Computed values

Q: What does rev-vdW-DF2 give for ZrReS2Te2 (P-6m2) (under 1 GPa pressure)?
A: The density of states within about 0.2 eV of the Fermi level is 0.941 states/eV per atom.